Simulation summary

We ran r²SCAN+rVV10 on rhombohedral IrSe2F (space group R3m, No. 160) and found that its energy above the convex hull is 142 meV atom⁻¹, its E_coh is 4.17 eV atom⁻¹, its ρ is 7.54 g/cm3 and its E_form (SOC) is -0.698 eV atom⁻¹.

When tetragonal MgHfGa2 (space group P4/mmm, No. 123) is calculated with r2SCAN, the C11 is 172 GPa, the C12 is 41.8 GPa, the C13 is 59.9 GPa, the C33 is 192 GPa, the C44 is 61.2 GPa and the C66 is 71.3 GPa.

We ran r2SCAN on FeZnSb2 (space group P-3m1) and found that its electric field gradient (EFG) V_zz at iron nuclei is -2.13 ×10²¹ V/m², its quadrupole asymmetry parameter for iron is 0.77, its electric field gradient (EFG) V_zz at zinc nuclei is -5.29 ×10²¹ V/m², its quadrupole asymmetry parameter for zinc is 0.14, its magnitude of the Zn quadrupole coupling constant is 15.6 MHz and its highest ν_NQR(Zn) is 4.66 MHz.

When monoclinic CaLa8Rh4 (space group C2/m, No. 12) is calculated with r2SCAN, the bulk modulus B is 32 GPa.

We ran r2SCAN on tetragonal Ta4ZnSi (space group I422, No. 97) and found that its interband contribution to ε_2 at 3 eV is 19 and its interband contribution to ε_2 at 5 eV is 9.3.

We ran r²SCAN+rVV10 on triclinic C10H10N4S (space group P-1, No. 2) and found that its energy above the convex hull is 248 meV atom⁻¹, its E_coh is 4.87 eV atom⁻¹ and its ρ is 1.48 g/cm3.

We ran r²SCAN+U on orthorhombic Mn4O3F5 (space group Imm2, No. 44) and found that its shortest Mn–O distance is 1.88 angstrom and its shortest Mn–F distance is 2.03 angstrom.

When tetragonal Co2AgZn9 (space group P4/mmm, No. 123) is calculated with r2SCAN, the shortest Co–Zn distance is 2.55 angstrom, the nearest-neighbour Zn–Zn distance is 2.57 angstrom and the shortest Ag–Zn distance is 2.69 angstrom.